Simulation summary

α-cristobalite SiO2(101) with 4.9 single silanols per nm², band of the Si-O stretch of O bonded to Mg and Si (one mode per cell) at the reacting site after the step O-SiMe3* + MgCp2 → O-Mg(C5H5)* + Si(C5H5)Me3 (earlier: SiMe3(NMe2) binds at O-H and loses NMe2 as HNMe2), 1.6 nm² cell by r2SCAN+rVV10 (remark: the product may have lower forms) -> mean bond length ⟨r⟩ of the stretching bonds 1.588 angstrom, longitudinal interatomic force constant (Cartesian IFC) of the bond 32.7 eV/Å², relative contribution of the named vibration to the band 69 %